Simulation summary

formula	space group	system	theory	vacuum work function [eV]
Ni3O8SbZn2 (01-15)	C2/m, no. 12	-	DFT (r2SCAN)	5.2
Nd3Ni2Sn7	Cmmm	(131) surface, no spin	DFT (r2SCAN)	3.9
La3Si4	Immm	(001) surface	DFT (r2SCAN)	2.3
Co3Pd (10-10)	P63/mmc, no. 194	-	DFT (r2SCAN)	4.7
Al3Co4Fe (110)	P4/mmm, no. 123	-	DFT (r2SCAN)	4.9
Ga2Sc3Zn (0001)	P-3m1, no. 164	-	DFT (r2SCAN)	3.9
epsilon-Ti2N	P42/mnm	(110) surface	DFT (r2SCAN)	3.6
Ni5B3	Cmcm	(001) surface, no spin	DFT (r2SCAN)	5.2
Ti5CuSb3	P63/mcm	(0001) surface	DFT (r2SCAN)	3.5
Te5Ti (100)	P2/m, no. 10	-	r²SCAN+rVV10	5.1
CaMg2Rh (010)	Pnma, no. 62	-	DFT (r2SCAN)	3.3
AlMg4 (110)	Immm, no. 71	-	r²SCAN+rVV10	3.8